r2SCAN ΔSCF on r2SCAN+rVV10 geometries run on OH-terminated α-cristobalite SiO₂(101) bearing 4.9 single Si–OH groups per square nanometer, N atom (in C16H42N4Zr; bonded to H, 2 C and Zr) of reacted Zr(NEt2)4 (turned into C16H42N4Zr (with H2 from the slab, on O)), surface coverage 0.61 nm⁻² (remark: not checked against measurements; other products may be lower) finished: core-level N 1s binding-energy shift (relative to N bonded to 2 C and Zr in gaseous Zr(NEt2)4) = 3.14 eV, initial-state part of the N 1s shift (relative to N bonded to 2 C and Zr in gaseous Zr(NEt2)4) = 3.18 eV, final-state (screening) part of the N 1s shift (relative to N bonded to 2 C and Zr in gaseous Zr(NEt2)4) = -0.04 eV
HSE06 ΔSCF on r2SCAN geometries run on wurtzite AlN, native nitrogen interstitial, charge -1, atom: N with 1 N at 1.51 Å and 4 Al at 1.75 to 2.03 Å, part of the defect (remark: such values missed their lab check) finished: change in nitrogen 1s binding energy from its perfect-crystal value = -0.49 eV
RPBE ΔSCF on r2SCAN+rVV10 geometries run on bare Ir(111), N atom (bonded to O, and to 3 Ir of the surface) of intact adsorbed NO, coverage 0.98 per nm² (remark: not checked against measurements) finished: ΔE_B(N 1s) relative to N bound to 3 H in NH₃(g), with the adsorbate-free work function φ added to the Fermi-referenced E_B = 0.37 eV
HSE06 ΔSCF run on SiO₂-on-Si₃N₄ structure (model no. 2), N atom (bonded to 3 Si at 1.70 to 1.84 Å; 1.7 Å from the defect's centre; 1.3 Å into the amorphous Si3N4 from the interface) at a Si dangling bond (backed by three N) (charge +1; 2.5 Å into the amorphous Si3N4 from the interface) in a stack (remark: atoms' shifts narrowly missed their lab check; one small model of the interface) finished: change in the same atom's N 1s binding energy on introducing the defect = 1.43 eV
PBEsol ΔSCF on r2SCAN+rVV10 geometries run on uncovered (111) face of aluminum, N atom (bonded to 3 Al of the surface) of adsorbed atomic N, surface coverage 0.91 nm⁻² (remark: not checked against measurements) finished: ΔE_B(N 1s) relative to N bound to 3 H in NH₃(g), with the adsorbate-free work function φ added to the Fermi-referenced E_B = -5.59 eV
HSE06 ΔSCF on r2SCAN+rVV10 geometries run on amorphous HfO2 with 6.7 OH per nm², N atom (bonded to 2 C and Si) of intact adsorbed SiH3(NiPr2), coverage 0.84 per nm² (remark: not checked against measurements; one small patch, and a learned potential made the glass) finished: N 1s XPS chemical shift vs. the N atom bonded to 2 C and Si in the free SiH₃(NiPr₂) molecule = -0.63 eV
PBEsol ΔSCF on r2SCAN+rVV10 geometries run on adsorbate-free β-Si₃N₄(0001), N atom (bonded to H and 2 C, and to Si of the surface; donating an H bond to N) of intact adsorbed HNMe2, surface coverage 0.67 nm⁻² (remark: not checked against measurements; the surface is metastable, as it has a lower form) finished: core-level N 1s binding-energy shift (relative to N bonded to H and 2 C in gaseous HNMe2) = 1.37 eV
PBEsol ΔSCF on r2SCAN+rVV10 geometries run on uncovered (111) face of rhodium, N atom (in C8H24N4Ta; bonded to 2 C and Ta; N-C 1.44 to 1.46 Å, N-Ta 2.04 Å) of reacted Ta(NMe2)5 (split into C8H24N4Ta (on Rh) and C2H6N (on Rh)), surface coverage 1.01 nm⁻² (remark: not checked against measurements; other products may be lower) finished: N 1s XPS chemical shift vs. the mean for inequivalent N atoms bonded to 2 C and Ta in gas-phase Ta[N(CH3)2]5 (adsorbate-free surface work function added) = 0.34 eV
r2SCAN ΔSCF run on diamond cubic Si (Fd3̄m), complex formed by a substitutional bismuth atom and interstitial nitrogen, charge +2, atom: N with 3 Si at 1.71 to 1.78 Å, part of the defect (remark: such values missed their lab check; one k-point can split like atoms by about 0.3 eV) finished: N 1s core-level shift with respect to N_Si in the -1 charge state = 0.92 eV, initial-state contribution to the N 1s core-level shift relative to substitutional N on the Si site in charge state -1 = 0.57 eV, final-state component of the N 1s CLS (vs. N_Si with q = -1) = 0.35 eV
PBEsol ΔSCF on r2SCAN+rVV10 geometries run on bare α-Al2O3(0001), N atom (bonded to H and 2 C, and to Al of the surface) of intact adsorbed HNMe2, coverage 0.73 per nm² (remark: not checked against measurements) finished: core-level N 1s binding-energy shift (relative to N bonded to H and 2 C in gaseous HNMe2) = 1.44 eV
r2SCAN ΔSCF run on cubic BN (F4̄3m), complex formed by oxygen incorporated on the nitrogen sublattice and a vacancy on the nitrogen sublattice, charge 0, atom: N with 4 B at 1.51 to 1.56 Å, 4.7 Å from the defect (remark: such values missed their lab check) finished: change in nitrogen 1s binding energy from its perfect-crystal value = -0.46 eV, N 1s BE shift due to initial-state effects, relative to the perfect lattice = -0.48 eV, final-state relaxation contribution to the N 1s BE shift from the perfect-lattice value = 0.02 eV
PBEsol ΔSCF on r2SCAN+rVV10 geometries run on O(2×2)/Ru(0001) surface with hcp-site O at 1/4 ML coverage, N atom (bonded to N and C, and to Ru of the surface) of intact adsorbed benzotriazole, surface coverage 0.99 nm⁻² (remark: not checked against measurements) finished: core-level N 1s binding-energy shift (relative to N bonded to N and C in gaseous benzotriazole, after adding the adsorbate-free surface's work function) = -0.70 eV
HSE06 ΔSCF on r2SCAN+rVV10 geometries run on bare a-InGaZnO₄ surface, N atom (bonded to 2 C and Zr, and to In of the surface) of intact adsorbed Zr(NMe2)4, surface coverage 0.86 nm⁻² (remark: not checked against measurements; one small patch, and a learned potential made the glass; partly dissociated, with a bond stretched by over 18%) finished: N 1s core-electron binding energy shift (ΔCEBE) from N attached to 2 C and one Zr in gaseous Zr(N(CH3)2)4 = 1.06 eV
r2SCAN ΔSCF on r2SCAN+rVV10 geometries run on bare NiSi (010) substrate (Pnma axes, b < a, c), N atom (bonded to 2 Si and 2 Ni of the surface) of adsorbed atomic N, surface coverage 0.89 nm⁻² (remark: not checked against measurements; the thin slab distorts; the surface is metastable, as it has a lower form) finished: ΔE_B(N 1s) relative to N bound to 3 H in NH₃(g), with the adsorbate-free work function φ added to the Fermi-referenced E_B = -4.20 eV, initial-state component of the N 1s XPS chemical shift with respect to N coordinated by 3 H in gaseous NH₃, after addition of the adsorbate-free substrate's work function = 1.25 eV, core-hole screening part of ΔE_B(N 1s) relative to N coordinated by 3 H in NH₃(g), with the adsorbate-free work function Φ added = -5.45 eV
RPBE ΔSCF on r2SCAN+rVV10 geometries run on bare C54-phase TiSi₂(001), N atom (in C12H29N3Ta; bonded to 2 C and Ta, and to Ti of the surface) of reacted Ta(NtBu)(NEt2)3 (split into C12H29N3Ta (on Si and Ti) and C4H10N (on Si and Ti)), surface coverage 0.64 nm⁻² (remark: not checked against measurements; the thin slab distorts; the surface is metastable, as it has a lower form; other products may be lower) finished: core-level N 1s binding-energy shift (relative to N bonded to 2 C and Ta in gaseous Ta(NtBu)(NEt2)3, after adding the adsorbate-free surface's work function) = -0.57 eV
r2SCAN ΔSCF on r2SCAN+rVV10 geometries run on uncovered (110) face of tungsten, N atom (bonded to 2 C and Hf, and to W of the surface; one of 3 alike) of intact adsorbed HfCp(NMe2)3, surface coverage 0.88 nm⁻² (remark: not checked against measurements) finished: chemical shift ΔE_b of the N 1s core level, vacuum-referenced by adding the adsorbate-free surface's work function, relative to N bound to 2 C and Hf in an isolated HfCp(NMe2)3 molecule = 1.10 eV, initial-state part of the N 1s shift (relative to N bonded to 2 C and Hf in gaseous HfCp(NMe2)3, after adding the adsorbate-free surface's work function) = 3.28 eV, final-state (screening) part of the N 1s shift (relative to N bonded to 2 C and Hf in gaseous HfCp(NMe2)3, after adding the adsorbate-free surface's work function) = -2.18 eV
PBEsol ΔSCF on r2SCAN geometries run on α-GaN, complex formed by phosphorus incorporated on the nitrogen sublattice and a vacancy on the nitrogen sublattice, charge +3, atom: N with 4 Ga at 1.88 to 2.03 Å, 3.2 Å from the defect (remark: such values missed their lab check) finished: change in nitrogen 1s binding energy from its perfect-crystal value = 1.26 eV
PBEsol ΔSCF on HSE06 geometries run on Al₂SiO₅ on (0001)-oriented GaN, N atom (bonded to 4 Ga at 1.93 to 1.95 Å; 1.6 Å into the GaN from the interface at the Ga face (0001) of GaN) in a stack (remark: atoms' shifts narrowly missed their lab check; one small model of the interface) finished: N 1s core-level shift with respect to the mean binding energy in the GaN interior = 0.12 eV, nitrogen 1s binding energy shift excluding final-state effects, measured from the average line inside the GaN = -0.03 eV, final-state term of ΔE_B(N 1s) relative to the mean line in the GaN interior = 0.15 eV
HSE06 ΔSCF run on nitrided SiO2 on Si(001), N atom (bonded to 3 Si at 1.75 to 1.78 Å; 3.4 Å from the defect's centre; 2.1 Å into the amorphous SiO2 from the interface) at a Si dangling bond (backed by three Si, a centre of the Pb family) (charge 0; spin moment 1 μB; 1.0 Å into the Si from the interface) in a stack (remark: atoms' shifts narrowly missed their lab check; one small model of the interface; the mean of any spin-split line) finished: change in the same atom's N 1s binding energy on introducing the defect = 0.00 eV
r2SCAN ΔSCF run on rutile SnO₂ (P4₂/mnm), complex formed by nitrogen incorporated on the oxygen sublattice and niobium incorporated on the tin sublattice, charge 0, atom: N with 1 Nb at 1.86 Å and 2 Sn at 2.08 to 2.11 Å, part of the defect (remark: such values missed their lab check) finished: N 1s core-level shift with respect to N_O in the -1 charge state = 1.11 eV, initial-state contribution to the N 1s core-level shift relative to substitutional N on the O site in charge state -1 = 1.23 eV, final-state component of the N 1s CLS (vs. N_O with q = -1) = -0.12 eV
RPBE ΔSCF on r2SCAN+rVV10 geometries run on uncovered (0001) face of cobalt, N atom (in N2; bonded to N, and to Co of the surface) of reacted N2O (split into N2 (on Co) and O (on Co)), surface coverage 1.19 nm⁻² (remark: not checked against measurements; other products may be lower) finished: N 1s binding energy shift relative to N bonded to N in gas-phase N₂O, after adding the work function of the adsorbate-free surface = -3.47 eV
HSE06 ΔSCF run on Si₃N₄ on (001)-oriented Si, N atom (bonded to 3 Si at 1.71 to 1.76 Å; 2.6 Å from the defect's centre; 0.1 Å into the amorphous Si3N4 from the interface) at an N dangling bond (backed by two Si) with O in place of the N (charge 0; 0.6 Å into the amorphous Si3N4 from the interface) in a stack (remark: atoms' shifts narrowly missed their lab check; one small model of the interface) finished: ΔE_B(N 1s) referenced to the average line position inside the a-Si₃N₄ layer without the defect = -0.34 eV
r2SCAN ΔSCF run on monoclinic ZrO2(010) between TiN(001) electrodes with 5.5 more O per nm², N atom (bonded to 1 N at 1.35 Å and 3 Ti at 2.01 to 2.06 Å; 2.7 Å from the defect's centre; in the electrode's outer plane) at interstitial O (2.4 Å into the electrode from the electrode's outer plane) in a stack (remark: atoms' shifts narrowly missed their lab check; one small model of the interface; includes a wider rearrangement of the stack; atoms move off their sites) finished: change in the same atom's N 1s binding energy on introducing the defect = 0.50 eV
LAK ΔSCF on r2SCAN geometries run on TiN(001)/a-HfO₂/TiN(001) stack with 5.2 extra O atoms per nm², N atom (bonded to 5 Ti at 2.01 to 2.12 Å; 3.0 Å from the defect's centre; 2.2 Å into the electrode from the electrode's outer plane) at F on N's site (in the electrode's outer plane) in a stack (remark: atoms' shifts narrowly missed their lab check; one small model of the interface; the stack has a lower, rebuilt form; includes a wider rearrangement of the stack; atoms move off their sites) finished: change in the same atom's N 1s binding energy on introducing the defect = -0.46 eV
PBEsol ΔSCF on r2SCAN+rVV10 geometries run on clean RuAl(110) slab, N atom (bonded to 2 C and Si, and to Ru of the surface) of intact adsorbed SiH3(NMe2), surface coverage 1.00 nm⁻² (remark: not checked against measurements; at best metastable, as a reacted form is lower) finished: core-level N 1s binding-energy shift (relative to N bonded to 2 C and Si in gaseous SiH3(NMe2), after adding the adsorbate-free surface's work function) = -0.05 eV
RPBE ΔSCF on r2SCAN+rVV10 geometries run on uncovered (111) face of copper, N atom (bonded to 2 C and Si, and to Cu of the surface) of intact adsorbed SiMe3(NMe2), surface coverage 1.14 nm⁻² (remark: not checked against measurements; the hole is probably overscreened in this small cell) finished: N 1s binding energy plus the adsorbate-free surface's work function, minus the 1s binding energy of N bonded to 2 C and one Si in gas-phase Me3SiNMe2 = -0.05 eV
HSE06 ΔSCF run on Si3N4 on the polar faces of Al0.25Ga0.75N, N atom (bonded to 3 Si at 1.73 to 1.86 Å; 3.0 Å from the defect's centre; 3.9 Å into the amorphous Si3N4 from the interface at the N face (000-1) of Al0.25Ga0.75N) at an N vacancy (charge +3; 1.8 Å into the amorphous Si3N4 from the interface at the N face (000-1) of Al0.25Ga0.75N) in a stack (remark: atoms' shifts narrowly missed their lab check; one small model of the interface) finished: change in the same atom's N 1s binding energy on introducing the defect = 1.40 eV
r2SCAN ΔSCF run on cubic C (Fd3̄m), interstitial nitrogen, charge +1, atom: N with 3 C at 1.26 to 1.40 Å, part of the defect (remark: such values missed their lab check; less sure, as charge may have moved towards the hole) finished: N 1s core-level shift with respect to N_C in the +1 charge state = -3.44 eV, final-state component of the N 1s CLS (vs. N_C with q = +1) = 0.80 eV
r2SCAN ΔSCF on r2SCAN+rVV10 geometries run on uncovered (110) face of molybdenum, N atom (bonded to N, and to 3 Mo of the surface; one of 2 alike) of intact adsorbed N2, surface coverage 0.89 nm⁻² (remark: not checked against measurements) finished: N 1s binding energy shift relative to N bonded to N in gas-phase N₂, after adding the work function of the adsorbate-free surface = -6.89 eV, N 1s XPS shift, initial-state part (ref. N bonded to N in N₂ gas, Φ of adsorbate-free surface added) = -0.21 eV, final-state effect on the nitrogen 1s core-level shift from nitrogen bonded to another N atom in an isolated N₂ molecule after vacuum-level alignment with the adsorbate-free surface's work function = -6.68 eV
PBEsol ΔSCF on r2SCAN geometries run on m-ZrO₂, complex formed by chlorine incorporated on the oxygen sublattice and nitrogen incorporated on the oxygen sublattice, charge 0, on the O site with 3 Zr at 2.05 to 2.16 Å and the O site with 4 Zr at 2.15 to 2.27 Å, atom: N with 4 Zr at 2.12 to 2.21 Å and 4 O at 2.56 to 2.72 Å, part of the defect (remark: such values missed their lab check) finished: N 1s core-level shift with respect to N_O in the -1 charge state = 0.24 eV
PBEsol ΔSCF on r2SCAN+rVV10 geometries run on clean (101)-oriented anatase-type TiO₂ surface, N atom (in C6H18HfN3; bonded to 2 C and Hf, and to Ti of the surface; one of 2 alike) of the adsorbed product of the step Hf(NMe2)4 → Hf(NMe2)3* + NMe2*, surface coverage 0.86 nm⁻² (remark: not checked against measurements; the product may have lower forms) finished: N 1s XPS chemical shift vs. N bonded to 2 C and one Hf in gaseous tetrakis(dimethylamido)hafnium = 0.49 eV
r2SCAN ΔSCF run on a-HfO₂/a-SiO₂ between TiN(001) electrodes with 1.7 extra O atoms per nm², N atom (bonded to 1 Al at 2.02 Å, 4 Ti at 2.14 to 2.23 Å and 1 Hf at 2.33 Å; bonded to the added Al; in the electrode's outer plane against the amorphous HfO2) at Al on Ti's site (in the electrode's outer plane against the amorphous HfO2) in a stack (remark: atoms' shifts narrowly missed their lab check; one small model of the interface) finished: change in the same atom's N 1s binding energy on introducing the defect = -0.22 eV